First-principles data

With r²SCAN-D4//ωB97X-D3(BJ), we obtain for the gas-phase reaction CoCp(CO)2 + SiCl(OSiH3)3 → CoCl(CO)2 + Si(OSiH3)3(cyclo[CHCHCHCHCH]) (second reactant: a molecular model of a chloride; surface modeled: silica) (remark: not checked against measurements) an activation enthalpy at 298 K (from separated reactants, triplet path) of 176.1 kJ/mol.
Calculations on a short-circuited Pt(111)/wurtzite Al0.67Sc0.33N(0001)/Pt(111) capacitor (8 cation planes thick, ordered alloy with zigzag chains of the rarer cation, fcc Pt strained to fit the film, abrupt single-domain model, with 1/3 N removed for each outermost cation at its top interface, polarized away from the top interface) with LDA on r²SCAN+rVV10 geometries (remark: not checked against measurements) yield an out-of-plane electric field in the film (negative if it opposes the polarization) of 3.0 MV/cm.
With r²SCAN+SOC + Boltzmann transport with a constant relaxation time, we obtain for BaSn3 (P63/mmc) (r2SCAN structure) (remark: the same calculation in r2SCAN missed its lab check on Hall coefficients for a constant mean free path; so anisotropic that a polycrystal's value can lie far from the mean) an ordinary weak-field Hall coefficient at 295 K (negative if electron-like) (field along a) of -0.952 ×10⁻¹⁰ m³/C, an ordinary weak-field Hall coefficient at 295 K (negative if electron-like) (field along c) of -29.9 ×10⁻¹⁰ m³/C and an ordinary weak-field Hall coefficient at 295 K (negative if electron-like) (averaged over directions) of -10.6 ×10⁻¹⁰ m³/C.
With r²SCAN-D4/SMD//B3LYP-D4, we obtain for the aqueous reaction HF + B(OH)2(NHSiH3) → SiH3(NH2) + BF(OH)2 (undissociated molecules at 1 mol/L in pure water, no explicit solvent) (remark: ωB97M-V favors borates' fluorination far too much, to judge by measurements; the continuum hydrates HF too weakly) a Gibbs energy of reaction at 25 °C of -44.7 kJ/mol.
With r2SCAN, we obtain for a Ga atom (bonded to 4 O; 2.91 Å from the defect) at an O vacancy (charge 0; the missing O was bonded to 1 In, 1 Ga and 1 Zn; nearest metals Zn at 1.5 Å, Ga at 1.7 Å, In at 2.1 Å, Ga at 2.9 Å and Zn at 3.5 Å) in In-Ga-Zn oxide (amorphous, 2:1:1 metal atomic ratio) (remark: not checked against measurements; a learned potential made the glass; with the core hole its sign may differ) an initial-state Ga 1s binding-energy shift (relative to its element's mean in the defect-free film) of 0.25 eV and an initial-state Ga 1s binding-energy shift (relative to the same atom without the defect) of -0.16 eV.
With HSE06-D3(BJ)//r²SCAN+rVV10, we obtain for the reaction O-H* + O-HfCl3* → (O)2HfCl2* + HCl (later ligand exchange; following O-H* + HfCl4 → O-HfCl3* + HCl; the grafted Hf is bonded to one O and two OH of the surface) on hydroxylated α-Al2O3(0001) surface (15.3 bridging OH nm⁻²) (1.37 nm² cell) (remark: r2SCAN+rVV10 missed its lab check on barriers; a lower path may exist) an activation barrier of 1.79 eV, a reverse barrier (from an intermediate) of 0.84 eV and an overall barrier (largest rise from any state to a later one, desorption included) of 2.17 eV.
With HSE06, we obtain for a B dopant on a Hf site in monoclinic HfO2 (P21/c, monoclinic) (net spin 1 μB at charge 0 and 0 μB at charge -1) (remark: it has rearranged away from the named sites) a mass-weighted displacement ΔQ between the charge states (0/-1) of 3.20 amu^½ Å and a largest displacement of an atom between the charge states (0/-1) of 0.19 Å.
Calculations on the gas-phase reaction Ti(NMe2)3(NEt2) → TiH(NMe2)3 + EtN=CHMe with ωB97M-V//PBE0-D3(BJ) (remark: not checked against measurements) yield a reaction enthalpy at 298 K of 162.9 kJ/mol, a Gibbs energy of reaction at 298 K and 1 bar of 110 kJ/mol, a Gibbs energy of reaction at 500 K and 1 bar of 71 kJ/mol and a Gibbs energy of reaction at 700 K and 1 bar of 31 kJ/mol.
With RPBE on rescaled r²SCAN geometries, we obtain for an unsupported (100) film with a thickness of 0.71 nm, made of CoSi2 (Fm-3m, cubic) (5 atomic layers, both faces Si-terminated, with 7.1 N atoms/nm² adsorbed in an ordered layer on the top face) (remark: this method missed its lab check on elements' work functions) a work function (mean of the top and bottom faces) of 4.80 eV.
Calculations on one Sc atom on a free-standing h-BN monolayer with a four-atom vacancy (one N atom plus its three nearest neighbors removed) with rev-vdW-DF2 on r²SCAN+rVV10 geometries (remark: not checked against measurements; leaving the opening costs more) yield a barrier to pass through the sheet from where it lands of 0.02 eV.
With DLPNO-CCSD(T)/CBS//B3LYP-D4 plus ωB97M-V/SMD solvation, we obtain for the aqueous cleavage of the B-O bond of [B(OH)3-OSiH3]⁻ (a cluster model of borosilicate glass) by F⁻ (3 further explicit waters, etchant at 1 mol/L, dissociative path) (remark: this method missed its lab check; the change with temperature is unreliable; continuum solvation is poor at so high a charge) a log10 of the Eyring rate per bond in s⁻¹ (80 °C, 1 mol/L of etchant) of 1.2.
Calculations on a 5-layer stack of MoS2 in AbA CaC AcA CaC AbA stacking (sites lettered from the bottom, anions in capitals) with optB86b-vdW (remark: not checked against measurements) yield a spacing between the facing atomic planes of layers 1 and 2 (from the bottom) of 3.039 Å, a spacing between the facing atomic planes of layers 2 and 3 (from the bottom) of 3.059 Å, a spacing between the facing atomic planes of layers 3 and 4 (from the bottom) of 3.059 Å and a spacing between the facing atomic planes of layers 4 and 5 (from the bottom) of 3.039 Å.
With r²SCAN+rVV10, we obtain for the reaction PH3(g) + H* → PH2* + H2(g) (exchange with a surface group; the molecule's H atom bonds to the surface group's H atom, and the rest of the molecule stays on the surface) at a surface P atom on H-covered GaP(001)-2×2 (one H on each dimer, 1.18 nm² cell) a H-H distance at the transition state (a bond that the reaction forms) of 0.98 Å, a P-H distance at the transition state (a bond that the reaction breaks, shorter of two) of 1.80 Å, a P-H distance at the transition state (a bond that the reaction breaks, longer of two) of 1.81 Å and a lower bound on the transition state's imaginary frequency of 1020 cm-1.
With r²SCAN+rVV10//rev-vdW-DF2, we obtain for the reaction MoO2(C2H5)Cl* + H* → MoO2Cl* + C2H6* on Mo(110) (remark: the same calculation in rev-vdW-DF2 missed its lab check; further bonds break past the saddle) an activation barrier from the separately adsorbed reactants of 1.38 eV.
With r²SCAN+rVV10, we obtain for perovskite SrTiO3 with 1 Zr for Ti in 4 formula units ((001) film at +1% biaxial strain, space group P1) (remark: not checked against measurements; for one orientation of the dopants) an effective coordination number of Zr of 6, a largest displacement of Zr from its ideal site of 0.06 Å, a mean bond length of Ti of 1.947 Å, a shortest bond of Ti of 1.868 Å, an effective coordination number of Ti of 5.5 and a largest displacement of Ti from its ideal site of 0.18 Å.
With PBE0-D3(BJ)//ωB97X-D3(BJ), we obtain for gaseous SiH2(OiPr) (name: dihydrido(isopropoxo)silicon) (remark: not checked against measurements) a vertical ionization energy of 7.89 eV, an adiabatic ionization energy of 6.88 eV, a vertical electron affinity of 0.45 eV, an adiabatic electron affinity of 1.20 eV and an anion vertical detachment energy of 1.89 eV.